Simulation summary

- Hf4SnS8Te2 (space group P3m1): GGA-PBEsol D(E) averaged from about 0.4 eV below to about 0.4 eV above EF 0.285 states/eV per atom
- Ga5P3As2 (space group C2), +2.25% shear strain between [010] and [001]: r²SCAN calculated smallest valence-to-conduction band gap at the same k-point 1.662 eV [measured: GaP0.6As0.4 (alloy, F-43m): smallest direct gap = 2.16 eV (polycrystal, 1e+17 carriers per cm³, 300 K, electroreflectance)]